With DFT-PBEsol, we obtain for a single Al atom adsorbed on the Pt(111) surface at a biaxial tensile strain of 3% a shortest adatom–Pt bond length at the saddle point of the hop with the lowest activation energy of 2.33 Å, a height above the topmost atom of the clean surface at the saddle point of the lowest-barrier hop of 1.62 Å, a Bader charge at the transition state for the most favourable hop of 1.47 e and an adatom spin moment magnitude (Hirshfeld) at the lowest-barrier hopping saddle point of 0.00 μB.